Task: estimate the r2SCAN meta-GGA result for Ir2UGd (P2_1/m).
Answer: mean Gd Bader volume 17.3 Å³, mean U Bader volume 19.2 Å³ and mean Ir Bader volume 24.6 Å³